First-principles data

Hf2=O• dangling bond near the a-HfO2/1L WS2 interface, 1.2 Å into the a-HfO2 from interface 1; HSE06+D3(BJ) (remark: one site in one model; this method missed its lab check); (0/-1) charge transition level above the VBM of monolayer WS2: 0.00 eV; transition level below conduction band of monolayer WS2 (0/-1): 2.07 eV; E_t − E_v (0/-1), a-HfO2: 1.26 eV; trap depth below the conduction band of amorphous HfO2, 0/-1 transition: 4.29 eV